compound, system, method, remark, "lowest segregation energy, referenced to a substitutional site in bulk Cu (negative values favour segregation) [eV]"
Ge-doped Σ13 (320)[001] symmetric tilt grain boundary in fcc Cu, area per solute atom of 0.69 nm², GGA-PBEsol, the same calculation in r2SCAN missed its lab check, -0.25